DFT results

Hf5C4O (space group R-3m) | MACE-MPA-0 (machine-learned potential) | lowest q = 0 optical phonon frequency ν_opt (minus sign if imaginary) 63.62 cm⁻¹